DFT results

| formula | symmetry | theory | calculated offset of the absorption onset above the band gap [eV] | energy at which direct absorption first reaches 10 per micrometre [eV] | α_direct at λ = 589 nm [per μm] | maximum theoretical PV efficiency for a 0.5-micrometer-thick absorber (direct absorption only) [%] |
|---|---|---|---|---|---|---|
| monoclinic lithium uranium sulfide Li5US5 | C2/m, No. 12 | r2SCAN shifted to the HSE06 gap | 0.49 | 3.16 | 0.00 | 3.5 |
| orthorhombic magnesium zinc platinum oxide MgZnPtO4 | Imma, No. 74 | r2SCAN shifted to the HSE06 gap | 0.89 | 4.14 | 0.00 | 0.9 |